Formula & Case & Method & Remark & Result \\
\hline
N-decorated O vacancy near the interface of amorphous SiO2 on amorphous InGaZnO4 & 6.4 Å into the a-InGaZnO4 from interface 1 & TASK & one site in one model; includes a wider rearrangement of the stack; an unsure charge correction; the same calculation in HSE06 missed its lab check & (+4/-1) charge transition level above the VBM of amorphous InGaZnO4 1.16 eV \\
N-decorated O vacancy near the interface of amorphous Al2O3 on amorphous InGaZnO4 & 0.7 Å into the a-InGaZnO4 from interface 2 & HSE & one site in one model; a metastable level; the glass itself may hold the carrier; includes a wider rearrangement of the stack; an unsure charge correction; this method missed its lab check & (+3/+2) charge transition level above the VBM of amorphous InGaZnO4 1.63 eV; (+2/+1) charge transition level above the VBM of amorphous InGaZnO4 0.77 eV \\